monoclinic Li5ErO4 (space group P2/c) | r²SCAN (remark: 4f moments left out) | net moment: 0.00 μB/atom
Pb3Cu8ZnO8 (space group C2) | r2SCAN+U | bulk modulus: 61 GPa
tetragonal Ge5AsTe4 (space group I4/mmm), (103) surface | r2SCAN+rVV10 | surface energy: 0.36 J/m2
rhombohedral Sb2Se3 (space group R-3m) | rev-vdW-DF2 | net moment: 0.00 μB/atom